First-principles data

With LDA, we obtain for tetragonal NaMgSb [P4/nmm] a theoretical band gap Eg of 1.0 eV.
Calculations on HfPt2Se5Te [P3m1] (-0.8% biaxial strain in the (0001) plane) with HSE06+D3(BJ) yield a theoretical minimum vertical band gap of 1.278 eV.
With mBEEF, we obtain for trigonal Y3N2 [P-3m1] a density of states within about 0.2 eV of the Fermi energy of 0.296 states/eV per atom.
Calculations on rhombohedral Ga7P5As2 [R3m] (using the Al7P5As2 cell parameters) with DD-r2SCANH yield a theoretical minimum vertical band gap of 1.984 eV.